First-principles data

| Compound | Symmetry | System | Functional | Result |
|---|---|---|---|---|
| rhombohedral W6Ag | R-3, rhombohedral | (10-11) facet, slab thickness = 7.8 Å | DFT-r2SCAN | average distance from each atom to its closest neighbor 2.574 Å; height difference between the highest and lowest nuclei in the film 6.905 Å; minimum interatomic distance 2.469 Å |
| B2 CoAl | Pm-3m | Ge substituting for Co, 1 in 16 | DFT (LDA) | density of electronic states g(E) within roughly 0.4 eV on either side of the Fermi level 0.566 states/eV per atom; net μ_spin per cell 0.000 μB; maximum local spin moment 0.000 μB |